- a-InGaZnO (In:Ga:Zn = 10:1:1), O atom (bonded to 4 In at 2.04 to 2.24 Å), quenched sample no. 6, free of defects: DFT-r2SCAN (remark: such values missed their lab check; a learned potential made the glass) electric quadrupole coupling constant C_Q of the O-17 nucleus -1.37 MHz, quadrupole asymmetry parameter η 0.46
- homogeneous gas reaction in which GaH(CH3)2 and SiH4 swap ligands to yield GaH2(CH3) and SiH3CH3: transition-state theory with Eckart tunneling on ωB97M-V//ωB97X-D3(BJ) (remark: not checked against measurements) log₁₀ of the second-order rate constant (cm³ molecule⁻¹ s⁻¹) in the infinite-pressure limit at 100 °C -30.4, log₁₀ of the second-order rate constant (cm³ molecule⁻¹ s⁻¹) in the infinite-pressure limit at 200 °C -26.8, log₁₀ of the second-order rate constant (cm³ molecule⁻¹ s⁻¹) in the infinite-pressure limit at 300 °C -24.4, log₁₀ of the second-order rate constant (cm³ molecule⁻¹ s⁻¹) in the infinite-pressure limit at 400 °C -22.8
- zinc monoselenide, vacancy on the Zn sublattice, N↑ − N↓ equivalent to 1 μB at q = -1 and 0 μB at q = -2: HISS + one-dimensional multiphonon theory with HSE06 coupling (remark: from an extrapolated curve; other routes probably dominate; such values missed their lab check badly, and real capture can be far faster) direct nonradiative multiphonon hole capture cross section at T = 300 K, initial charge state -2 2.6e-15 cm²
- (101) α-cristobalite SiO2 bearing 4.9 NH2 groups per nm², etch step (*O)3Si(OH) + H2O(g) → (*O)2Si(OH)2 + *OH (H2O breaking the Si-O back bond, with a neighbouring group of the surface as the proton's relay), 1.63 nm² supercell: rev-vdW-DF2//r2SCAN+rVV10 (remark: not checked against measurements; the surface is metastable, as it has a lower form) adsorption energy ΔE_ads of the unreacted species (more negative = more strongly bound) -0.51 eV, ΔE (separated reactants → product) 0.04 eV, energy of reaction from isolated reactants to product at the most favorable site sampled -0.05 eV
- the aqueous cleavage of the Al-N bond of Al(NH2)2(NH3)-NHAl(NH2)2(NH3) (a cluster model of AlN) by F⁻, 3 further explicit waters, etchant at 1 mol/L, a path on which the metal first binds the new group: ωB97M-V/C-PCM//B3LYP-D4 (remark: this method missed its lab check; includes the metal's uptake of water; the metal may hold too few waters; forms with a further bridge, which can be much lower, were left out) Gibbs energy change ΔG for forming the prereaction complex from the separated reactants at 25 °C -107.6 kJ/mol, Gibbs free energy of the first transition state (Al-F bond formation) relative to the separated reactants at 25 °C -40.6 kJ/mol, free-energy difference at 25 °C (first intermediate, with the bond intact and a non-water entering group attached to the metal, minus separated reactants) -102.2 kJ/mol, ΔG(separated reactants → TS2) at 25 °C (H transfer) -60.1 kJ/mol, second-intermediate free energy referenced to the free reactants (bond not yet broken, entering group other than water bonded to the metal, 25 °C) -84.1 kJ/mol, relative Gibbs energy of TS3 (Al-N scission, 25 °C, separated reactants = 0) -58.3 kJ/mol
- 4H-SiC(11-20), clean before adsorbing 11.2 H nm⁻², reaction 1/2 H2(g) → H(surface), surface unit cell of 1.07 nm²: HSE06//r2SCAN+rVV10 (remark: r2SCAN+rVV10 missed its lab check on metals) cumulative average reaction energy up to this coverage, starting from zero -1.30 eV, incremental reaction energy, averaged from 7.5 per nm² up to this coverage -1.31 eV
- homogeneous gas reaction in which TaH3Cl2 and SiH4 swap ligands to yield TaH4Cl and SiH3Cl: ωB97M-V//ωB97X-D3(BJ) (remark: not checked against measurements) ΔH_rxn at 298 K 116.1 kJ/mol, ΔGr at 1 bar and 100 °C 108.5 kJ/mol, ΔGr at 1 bar and 200 °C 106.2 kJ/mol, ΔGr at 1 bar and 300 °C 103.9 kJ/mol, ΔGr at 1 bar and 400 °C 101.5 kJ/mol
- Zn at the Σ9 (114)[1-10] symmetric tilt grain boundary in bcc W, substituting for W, 2.35 solute atoms per nm²: PBEsol with spin–orbit coupling + Landauer transport (remark: the same calculation in r2SCAN missed its lab check on pure metals' clean boundaries; may not be converged) solute-induced increase in specific grain boundary resistance -0.11 fΩ m², areal resistance 1.48 fΩ m², R̄ 54.5 %, Landauer G/A 0.3673 ×10¹⁵ S/m²
- antiparallel bilayer of GaSe-type AlS on GaS sliding from AbbA BaaB to AbbA CbbC stacking, sites labeled bottom to top, uppercase for anions and lowercase for cations, strained to the same lattice parameter: optB86b-vdW (remark: not checked against measurements; this method probably binds layers somewhat too strongly) interlayer binding energy (in AbbA BaaB stacking) 19.32 meV/Å², sliding barrier out of AbbA BaaB stacking 12.83 meV per unit cell, sliding barrier per area (out of AbbA BaaB stacking) 1.158 meV/Å², barrier to slide out of AbbA CbbC stacking 11.98 meV per unit cell
- originally adsorbate-free Si(111) in the (2×2) adatom/rest-atom reconstruction, with 3.9 I nm⁻² added by adsorption, surface unit cell of 1.53 nm²: HSE06//r2SCAN+rVV10 (remark: a rebuilt layer, which a real surface needn't reach; r2SCAN+rVV10 missed its lab check on level shifts) ΔE_vac vs. the unmodified surface (referenced to the potential deep in the slab) 0.34 eV
- gas-phase protolysis Pt(MeCp)(CH3)2I + HI → Pt(MeCp)(CH3)I2 + CH4: ωB97X-D3(BJ) relative entropy ΔS of the singlet TS in step 1 of 2 at 298 K and 1 bar (separated reactants as zero) -159.7 J/(mol K), zero-point vibrational energy (ZPVE) of the transition state relative to the separated reactants for singlet step 1 of 2 1.1 kJ/mol
- amorphous In-Zn oxide (In:Zn = 5:1), O atom (bonded to 3 In and 1 Zn; to 4 In without the defect; 2.79 Å from the defect) at an O vacancy holding one H (charge -1; as H on metal; the missing O was bonded to 4 In; nearest metals In at 1.9 Å, In at 2.0 Å, In at 2.3 Å, In at 2.9 Å and Zn at 3.7 Å): DFT-r2SCAN (remark: such values missed their lab check; a learned potential made the glass; it may ionize in a larger cell; metals trap two of the electrons, and in HSE06 such forms are almost never as stable as charge +1) electric quadrupole coupling constant C_Q of the O-17 nucleus 2.59 MHz, quadrupole asymmetry parameter η 0.33
- interstitial H near the interface of SiO2 on relaxed Si0.5Ge0.5(001), 0.3 Å deep in Si0.5Ge0.5 from interface 1, bonded to 2 Si in the +1 charge state and to 1 Si in the -1 state: HISS (remark: one site in one model; a metastable level in HSE06; the same calculation in HSE06 missed its lab check) thermodynamic charge-state transition energy (+1/0) from the valence band top of Si0.5Ge0.5 0.95 eV, thermodynamic charge-state transition energy (0/-1) from the valence band top of Si0.5Ge0.5 0.62 eV
- sapphire (aluminium oxide), interstitial O neighboring a Ge-on-Al substitution, charge 0, spin 1/2, about C1 symmetry, nucleus: O with 1 Ge at 1.84 Å, 1 O at 1.85 Å and 2 Al at 1.90 to 2.02 Å, part of the defect, 1.85 Å from the atom with the most spin: r2SCAN on HSE06 geometries (remark: this charge is never the stable one; in a test radical the isotropic part was over 25% off the all-electron value) ¹⁷O A_iso -87.9 MHz, A_dip(¹⁷O) (A∥ = A_iso + 2A_dip) -76.6 MHz
- the reaction Ru(C2H5)(Cp)* → Ru(C2H5)* + (Cp)* on Ru(10-11): harmonic transition-state theory on optB88-vdW//rev-vdW-DF2 (remark: the same calculation in rev-vdW-DF2 missed its lab check on barriers; the barrier may be too low, as DFT didn't follow the whole path) common logarithm of the rate constant of the back reaction in s⁻¹ per site, at 300 °C and unit coverages 5.4
- a-InGaZnO (In:Ga:Zn = 3:1:2), Zn atom (bonded to 4 O; 3.68 Å from the defect) at interstitial H (charge +1; as a hydroxyl; nearest metals Zn at 2.4 Å, In at 2.5 Å, Zn at 2.7 Å, In at 2.8 Å and Ga at 2.8 Å): LAK on r2SCAN geometries (remark: such values missed their lab check; a learned potential made the glass) ⁶⁷Zn quadrupolar coupling constant C_Q -15.7 MHz
- added sulfur atom in amorphous TiSi, one cell, deepest site, nearby atoms: Ti (2.36, 2.39, 2.41, 2.43, 2.50 Å): DFT-r2SCAN (remark: a most stable site has a host atom moved to another place, and a lower one may have been missed; a learned potential made the glass) Bader effective charge of S -1.30 e, approximate volume change per added S atom 8.3 Å^3, maximum host-atom displacement d_max (found for silicon) 2.80 Å
- hafnon (hafnium(IV) silicate), N-on-O substitution neighboring a F-on-O substitution, charge -1, spin 1/2, about Cs symmetry, nucleus: O with 1 Si at 1.64 Å and 2 Hf at 2.07 to 2.34 Å, 2.88 Å from the atom with the most spin, mean of 2 alike: PBEsol on HSE06 geometries (remark: this charge is never the stable one) ¹⁷O A_iso -43.2 MHz, A_dip(¹⁷O) (A∥ = A_iso + 2A_dip) -8.56 MHz, CQ(¹⁷O) -2.59 MHz, local spin population from Voronoi analysis 0.067 electrons
- CCHCH2CCCHCHC* → CCH2CHC* + CCHCHC* on Rh(211) precovered with 5.6 O atoms/nm², 1.07 nm² surface supercell: harmonic transition-state theory on RPBE//rev-vdW-DF2 (remark: the surface itself rearranges; the layer rearranges into a higher form than its reference, and a lower one may exist; the barrier may be too high, as the path starts above the reactants' lowest state; the saddle has no imaginary mode on a rigid slab; the search may have missed a lower arrangement of the layer) log10(k1/s⁻¹), forward step, T = 200 °C -2.5, log10(k1/s⁻¹), forward step, T = 300 °C 0.3, log10(k1/s⁻¹), forward step, T = 400 °C 2.2
- a-InGaZnO (In:Ga:Zn = 1:2:1), O atom (bonded to 1 In, 2 Ga and 1 Zn at 1.89 to 2.16 Å), quenched sample no. 7, free of defects: DFT-r2SCAN (remark: such values missed their lab check; a learned potential made the glass) electric quadrupole coupling constant C_Q of the O-17 nucleus 2.32 MHz, quadrupole asymmetry parameter η 0.75
- O vacancy with added H and Cl near the interface of SiO2 on Si0.75Ge0.25(001) strained to Si, distance from interface 1 into the Si0.75Ge0.25: 0.3 Å: DFT-HSE06 (remark: one site in one model; not checked against measurements) passivation energy relative to molecular H2 and Cl2, EF at Si0.75Ge0.25 mid-gap, negative when exothermic -1.79 eV, passivation reaction energy (negative if exothermic) from HCl (Fermi level at mid-gap of Si0.75Ge0.25) -0.81 eV
- the gas-phase oxidative addition WCp2 + SiH2Cl2 → WH(SiHCl2)Cp2: transition-state theory with Eckart tunneling on ωB97M-V//ωB97X-D3(BJ) (remark: this method missed its lab check on rates; part of the path wasn't followed, so the barrier may be higher; needs a change of spin, so may be far slower; overstated, as the saddle lies below the reactants; may be far slower at low pressure; strong spin-orbit coupling is left out) triplet-channel log_10(reaction probability per collision) at 100 °C and p → ∞ -6.3, triplet-channel log_10(reaction probability per collision) at 200 °C and p → ∞ -6.1, triplet-channel log_10(reaction probability per collision) at 300 °C and p → ∞ -6.0, triplet-channel log_10(reaction probability per collision) at 400 °C and p → ∞ -5.9
- acac adlayer on the Al-terminated (10-11) surface of Ni2Al3, 1.93 nm² cell, acac: acetylacetonate: rev-vdW-DF2 work function of the adsorbate-covered surface at 0.5 per nm² 3.61 eV, average QTAIM (Bader) charge per adsorbate at 0.5 nm⁻² -2.53 e, work function of the adsorbate-covered surface at 1.0 per nm² 3.38 eV, average QTAIM (Bader) charge per adsorbate at 1.0 nm⁻² -2.55 e, work function of the adsorbate-covered surface at 1.6 per nm² 3.18 eV, average QTAIM (Bader) charge per adsorbate at 1.6 nm⁻² -2.55 e
- osmium [#194], (10-10) surface plane, 16.6 Å thick slab, relaxed (1×1) surface, cleaved between atomic layers 1.58 Å apart: DFT-r2SCAN (remark: r2SCAN probably overstates the clean faces' magnetism) work function 5.06 eV; vs expt.: work function = 5.34 eV (single crystal, (10-10) face)